(0001)-oriented BaMo3Se3 surface (P63/m, No. 176), slab thickness = 11.2 Å; PET-OMAD-S (machine-learned potential); surface energy 0.92 J/m²